First-principles data

r2SCAN+rVV10 with HSE06 band edges run on Ge3N4(10-10) on a GdScO3(001) substrate (remark: 4f levels left out) finished: valence band offset (Ge3N4 relative to GdScO3) = 1.20 eV, conduction band offset (Ge3N4 relative to GdScO3) = -1.26 eV
r2SCAN+rVV10 with HSE06 band edges run on P21/m HfSe3(001) on Ima2 Ca2Al2O5(010) finished: valence band offset (HfSe3 relative to Ca2Al2O5) = 1.16 eV, conduction band offset (HfSe3 relative to Ca2Al2O5) = -3.30 eV
r2SCAN+rVV10 with HSE06 band edges run on BeTe(110) on a PtF4(110) substrate finished: valence band offset (BeTe relative to PtF4) = 1.63 eV, conduction band offset (BeTe relative to PtF4) = 0.712 eV
r2SCAN+rVV10 with HSE06 band edges run on InGaAs2(100) [zincblende (110)] on a La2SiO5(10-1) substrate finished: valence band offset (InGaAs2 relative to La2SiO5) = 3.13 eV, conduction band offset (InGaAs2 relative to La2SiO5) = -2.55 eV
r2SCAN+rVV10 with HSE06 band edges run on P63/mmc GaSe(0001) on Pna21 ZnSiN2(100) finished: valence band offset (GaSe relative to ZnSiN2) = 1.47 eV, conduction band offset (GaSe relative to ZnSiN2) = -1.61 eV
r2SCAN+rVV10 with HSE06 band edges run on LiBr(100) on a ZrMo2O8(001) substrate finished: valence band offset (LiBr relative to ZrMo2O8) = 1.64 eV, conduction band offset (LiBr relative to ZrMo2O8) = 3.45 eV
r2SCAN+rVV10 with HSE06 band edges run on R-3m TlBiS2(0001) on F-43m GaAs(111)B finished: valence band offset (TlBiS2 relative to GaAs) = -0.994 eV, conduction band offset (TlBiS2 relative to GaAs) = -1.90 eV
r2SCAN+rVV10 with HSE06 band edges run on V2Se9(110) on an Ar(100) substrate finished: valence band offset (V2Se9 relative to Ar) = 5.20 eV, conduction band offset (V2Se9 relative to Ar) = -3.67 eV
r2SCAN+rVV10 with HSE06 band edges run on MgTiO3(01-12) on a CaMnO3(010) substrate finished: valence band offset (MgTiO3 relative to CaMnO3) = -0.781 eV, conduction band offset (MgTiO3 relative to CaMnO3) = 2.58 eV
r2SCAN+rVV10 with HSE06 band edges run on Ia-3 Gd2O3(110) on Pnma YScO3(100) (remark: 4f levels left out) finished: valence band offset (Gd2O3 relative to YScO3) = 0.463 eV, conduction band offset (Gd2O3 relative to YScO3) = -0.449 eV
r2SCAN+rVV10 with HSE06 band edges run on KLaS2(10-14) on a WSe2(0001) substrate, coincidence cell 2 finished: valence band offset (KLaS2 relative to WSe2) = -0.415 eV, conduction band offset (KLaS2 relative to WSe2) = 1.61 eV
r2SCAN+rVV10 with HSE06 band edges run on SnF3(110) on a SiO2(100) (P4_12_12) substrate finished: valence band offset (SnF3 relative to SiO2) = 1.56 eV, conduction band offset (SnF3 relative to SiO2) = -2.03 eV
r2SCAN+rVV10 with HSE06 band edges run on CdTe(111)B on a GaPO4(0001) substrate finished: valence band offset (CdTe relative to GaPO4) = 3.85 eV, conduction band offset (CdTe relative to GaPO4) = -1.58 eV
r2SCAN+rVV10 with HSE06 band edges run on HfS2(0001) on a CaMg2Bi2(0001) substrate finished: valence band offset (HfS2 relative to CaMg2Bi2) = -2.05 eV, conduction band offset (HfS2 relative to CaMg2Bi2) = -0.775 eV
r2SCAN+rVV10 with HSE06 band edges run on I4/mmm Ca4Sb2O(001) on Fm-3m SrTe(100), fit 2 finished: valence band offset (Ca4Sb2O relative to SrTe) = 0.766 eV, conduction band offset (Ca4Sb2O relative to SrTe) = -0.0669 eV
r2SCAN+rVV10 with HSE06 band edges run on CaMnO3(100) on a Sr3BiN(110) substrate finished: valence band offset (CaMnO3 relative to Sr3BiN) = -2.09 eV, conduction band offset (CaMnO3 relative to Sr3BiN) = -0.901 eV
r2SCAN+rVV10 with HSE06 band edges run on InP(110) on a rhombohedral BaTiO3(11-20) substrate finished: valence band offset (InP relative to BaTiO3) = 3.14 eV, conduction band offset (InP relative to BaTiO3) = 0.857 eV
r2SCAN+rVV10 with HSE06 band edges run on P-3m1 CaZn2P2(10-11) on R-3m KBiS2(10-11) finished: valence band offset (CaZn2P2 relative to KBiS2) = 1.31 eV, conduction band offset (CaZn2P2 relative to KBiS2) = 1.11 eV
r2SCAN+rVV10 with HSE06 band edges run on CsBr(110) on a hexagonal CdS(11-20) substrate finished: valence band offset (CsBr relative to CdS) = -0.579 eV, conduction band offset (CsBr relative to CdS) = 2.80 eV
r2SCAN+rVV10 with HSE06 band edges run on cubic CdS(110) on a Gd3NbO7(100) substrate (remark: 4f levels left out) finished: valence band offset (CdS relative to Gd3NbO7) = 0.753 eV, conduction band offset (CdS relative to Gd3NbO7) = -1.40 eV
r2SCAN+rVV10 with HSE06 band edges run on YPtSb(110) on a CaF2(110) substrate finished: valence band offset (YPtSb relative to CaF2) = 6.54 eV, conduction band offset (YPtSb relative to CaF2) = -2.31 eV
r2SCAN+rVV10 with HSE06 band edges run on K3Sb(10-11) on a monoclinic Ga2O3(100) substrate finished: valence band offset (K3Sb relative to Ga2O3) = 3.53 eV, conduction band offset (K3Sb relative to Ga2O3) = 0.229 eV
r2SCAN+rVV10 with HSE06 band edges run on Pnma YCuS2(001) on F-43m GaAs(111)A, fit 3 finished: valence band offset (YCuS2 relative to GaAs) = -1.90 eV, conduction band offset (YCuS2 relative to GaAs) = -0.553 eV
r2SCAN+rVV10 with HSE06 band edges run on CaHBr(001) on a Sb2Se3(100) substrate finished: valence band offset (CaHBr relative to Sb2Se3) = -1.75 eV, conduction band offset (CaHBr relative to Sb2Se3) = 2.07 eV